Simulation summary

| Compound | Theory | Electron effective mass m* [m₀] |
|---|---|---|
| reidite (ZrSiO4) | r2SCAN meta-GGA | 7.05 |